When SrCaBeP$_2$ [Cmc2$_1$, no. 36] is calculated with r2SCAN meta-GGA, the formation energy is -1.08 eV atom⁻¹. We ran r2SCAN meta-GGA on CeFeGe2 [Cmcm] and found that its formation energy is -0.38 eV atom⁻¹. When MgCdZn5O7 [R3m] is calculated with r2SCAN meta-GGA (remark: doubtful: it includes the strain energy of another functional's geometry), the formation energy is -1.74 eV atom⁻¹. We ran optB88-vdW on TiMoSe$_4$ [Cm, no. 8] (remark: doubtful: it includes the strain energy of another functional's geometry) and found that its formation energy is -0.79 eV atom⁻¹. When TiMoPt4Ag2 [P-4m2] is calculated with r²SCAN+rVV10 (remark: doubtful: it includes the strain energy of another functional's geometry), the formation energy is -0.18 eV atom⁻¹. We ran MACE-MPA-0 (machine-learned potential) on HgZnSn2Sb4 [Aem2] and found that its formation energy is 0.01 eV atom⁻¹. We ran r2SCAN meta-GGA on Ba$_2$Ca$_2$LiZn [Amm2, no. 38] and found that its formation energy is -0.06 eV atom⁻¹. We ran r2SCAN meta-GGA on KCuF$_6$ [R$\bar{3}$, no. 148] and found that its formation energy is -1.63 eV atom⁻¹. We ran DFT (PBEsol) on manganese antimonate (MnSb$_2$O$_6$) [P4$_2$/mnm, no. 136] (remark: not the ground state) and found that its formation energy is -1.53 eV atom⁻¹. When BaLi$_4$As$_2$ [R$\bar{3}$m, no. 166] is calculated with HSE06 hybrid DFT, the formation energy is -0.97 eV atom⁻¹. We ran r2SCAN meta-GGA on Zr$_6$FeCd$_5$ [Immm, no. 71] and found that its formation energy is -0.06 eV atom⁻¹. When ordered Cd$_{0.125}$Hg$_{0.875}$Te [R3m, no. 160] is calculated with DFT (PBEsol), the formation energy is -0.17 eV atom⁻¹.